Computed values

RuFe₃C₄ (space group R3, No. 146) (applied [112̄0]–[11̄00] shear of +3.38%) was studied in DFT (PBEsol), where its E(ε) − E(0) equals 4.289 meV/atom and its σ_shear equals 4.635 GPa.
Within DFT (PBEsol), Ga₂AlAs₃ (space group Imm2, No. 44) (uniaxial strain ε = -0.8% along [010]) is found to have an E(ε) − E(0) of 0.484 meV/atom and a uniaxial stress (tension positive) of -0.855 GPa.
Within PET-OMat-S (machine-learned potential), AlInPAs (space group R3m) (+0.8% biaxial strain in the (11-20) plane) is found to have an E(ε) − E(0) of 1.343 meV/atom and a half-trace of the in-plane stress tensor (compression negative) of 1.050 GPa.
Within DFT (PBE), Y₂HfGeO₇ (space group Cm, No. 8) (+1.6% strain along [010], no Poisson relaxation) is found to have an E(ε) − E(0) of 1.697 meV/atom and a uniaxial stress (tension positive) of 2.205 GPa.
LiCuB₂C₂ (space group Imm2, No. 44) (uniaxial strain ε = +1.6% along [001]) was studied in PET-OMAD-S (machine-learned potential), where its E(ε) − E(0) equals 2.552 meV/atom and its uniaxial stress (tension positive) equals 6.382 GPa.
Ni₃Fe (space group R3̄m, No. 166) (uniaxial strain ε = -1% along [112̄0]) was studied in MACE-MPA-0 (machine-learned potential), where its E(ε) − E(0) equals 0.833 meV/atom and its uniaxial stress (tension positive) equals -2.450 GPa.
Within vdW-DF, MnSe (space group R-3m) (+2% biaxial strain in the (0001) plane) (remark: doubtful: it includes the strain energy of another functional's geometry) is found to have an E(ε) − E(0) of -7.572 meV/atom.
t-ZrO₂ ((001) in-plane biaxial strain of +3.6%, no out-of-plane cell relaxation) was studied in rigid-ion Morse (force field) (remark: doubtful), where its E(ε) − E(0) equals 63.68 meV/atom and its half-trace of the in-plane stress tensor (compression negative) equals 23.59 GPa.
Within SevenNet-l3i5 (machine-learned potential), ordered W₀.₅Mo₀.₅O₃ (space group P4/n, No. 85) (biaxially strained by +1% in the (001) plane) (remark: doubtful) is found to have an E(ε) − E(0) of 0.898 meV/atom and a half-trace of the in-plane stress tensor (compression negative) of 1.184 GPa.
Within DFT (PBEsol), ordered Sc₀.₇₅In₀.₂₅N (space group P4/mmm, No. 123) (uniaxial strain ε = -2% along [100]) is found to have an E(ε) − E(0) of 5.627 meV/atom and a uniaxial stress (tension positive) of -7.706 GPa.
Within DFT (PBE), hexagonal LaCl₃ (biaxially strained by -2.4% in the (0001) plane) is found to have an E(ε) − E(0) of 4.095 meV/atom and a half-trace of the in-plane stress tensor (compression negative) of -1.034 GPa.
Ga₂Al₂B₃As₇ (space group I4̄m2, No. 119) (uniaxial strain ε = +2.4% along [100]) was studied in PET-MAD-S 1.6 (machine-learned potential), where its E(ε) − E(0) equals 4.986 meV/atom and its uniaxial stress (tension positive) equals 3.485 GPa.
Cu6AlGe (space group Pmm2) (+2% biaxial strain in the (100) plane) was studied in SevenNet-l3i5 (machine-learned potential), where its E(ε) − E(0) equals 4.782 meV/atom and its half-trace of the in-plane stress tensor (compression negative) equals 2.977 GPa.
CaHBr (space group P4/nmm) (+2% biaxial strain in the (001) plane, other dimensions held) was studied in revPBE+D3(BJ) (remark: doubtful: it relaxed to a cell whose proportions differ from the given one's by over 8%), where its E(ε) − E(0) equals 4.723 meV/atom and its half-trace of the in-plane stress tensor (compression negative) equals 1.970 GPa.
Within DFT (PBEsol), ordered ZnS₀.₆Se₀.₂Te₀.₂ (space group Imm2, No. 44) ((001) in-plane biaxial strain of -1.5%, no out-of-plane cell relaxation) is found to have an E(ε) − E(0) of 5.290 meV/atom and a half-trace of the in-plane stress tensor (compression negative) of -2.470 GPa.
Li₂NbSe₂ (space group P4̄m2, No. 115) ((001) in-plane biaxial strain of +2.4%, no out-of-plane cell relaxation) was studied in MACE-MPA-0 (machine-learned potential) (remark: doubtful: it relaxed to a cell whose proportions differ from the given one's by over 8%), where its E(ε) − E(0) equals 5.353 meV/atom and its half-trace of the in-plane stress tensor (compression negative) equals 1.647 GPa.
Within PET-MAD-S 1.6+D3(BJ) (machine-learned potential), a sheet of ordered Sb₂S₁.₅Se₁.₅ (isotropic in-plane strain of +1%) is found to have an E(ε) − E(0) of 1.028 meV/atom and a mean normal membrane stress (tension positive) of 0.440 N/m.
ordered Cd₀.₅Zn₀.₅Se₀.₅S₀.₅ (space group Pmm2, No. 25) ((001) in-plane biaxial strain of -3%, no out-of-plane cell relaxation) was studied in MACE-MPA-0 (machine-learned potential), where its E(ε) − E(0) equals 16.73 meV/atom and its half-trace of the in-plane stress tensor (compression negative) equals -3.885 GPa.
Within DFT (PBE), CuGaAsCl (space group Cc, No. 9) (uniaxial strain ε = -0.75% along [010]) is found to have an E(ε) − E(0) of 0.275 meV/atom and a uniaxial stress (tension positive) of -0.456 GPa.
Within PET-OMAD-S (machine-learned potential), rocksalt SnSb (space group Fm3̄m, No. 225) (biaxially strained by +1% in the (001) plane) is found to have an E(ε) − E(0) of 2.288 meV/atom and a half-trace of the in-plane stress tensor (compression negative) of 1.272 GPa.
Within SevenNet-l3i5 (machine-learned potential), FeCoC₂O₆ (space group R3̄, No. 148) (biaxially strained by -1.6% in the (0001) plane) is found to have an E(ε) − E(0) of 3.617 meV/atom and a half-trace of the in-plane stress tensor (compression negative) of -3.682 GPa.
Within DFT-LDA, InI3 (space group P21/c) (+1.5% biaxial strain in the (001) plane) is found to have an E(ε) − E(0) of 0.965 meV/atom and a half-trace of the in-plane stress tensor (compression negative) of 0.261 GPa.
Within PBEsol+D3(BJ), cubic LaAlO₃ (space group Pm3̄m, No. 221) (biaxially strained by -0.8% in the (001) plane) is found to have an E(ε) − E(0) of 1.865 meV/atom and a half-trace of the in-plane stress tensor (compression negative) of -3.624 GPa.
Within r2SCAN meta-GGA, TiWRuAl2 (space group I4mm) (+2% uniaxial strain along [100]) (remark: doubtful) is found to have an E(ε) − E(0) of 1.607 meV/atom.